At the PBEsol level, In at the Sn position (In_Sn) (site 2 of 4) in Pb2Sn4Se5Te (space group No. 156) (1 in every 12 substituted) (remark: doubtful: the moment doesn't fit the electron count, so bands are partly filled on this k-mesh) shows a total spin magnetic moment of the cell of 0.536 μ_B and a largest atomic spin magnetic moment of 0.102 μ_B.